Simulation summary

Task: estimate the r2SCAN result for quadruple perovskite SrCu3Fe4O12 (110) (terminated by 2 O over O and, on the other side, terminated by 2 O over Cu2Fe2O2).
Answer: average surface formation energy 0.98 J/m^2 and mean surface stress (fxx + fyy)/2 (tension positive) 2.0 N/m

Q: What does r2SCAN give for hexagonal Zr4AlC3 (0001) (space group P6_3/mmc) (terminated by Al over Zr and, on the other side, terminated by Zr over C)?
A: The average surface formation energy is 1.93 J/m^2 and the mean surface stress (fxx + fyy)/2 (tension positive) is 1.7 N/m.

Task: estimate the r2SCAN result for orthorhombic La2Ni2Zn (101) (space group Immm) (terminated by Zn over La and, on the other side, terminated by La over 2 Ni).
Answer: average surface formation energy 1.08 J/m^2 and mean surface stress (fxx + fyy)/2 (tension positive) 1.2 N/m

Task: estimate the r2SCAN result for the (10-10) surface of MgZn7O8 (space group P3m1) (ending in Zn2O2 over MgZnO2 and, on the other side, ending in Zn2O2 over Zn2O2 and MgZnO2).
Answer: average surface formation energy 1.13 J/m^2, height of occupied surface states above the valence-band maximum (VBM) 0.40 eV and mean surface stress (fxx + fyy)/2 (tension positive) -1.5 N/m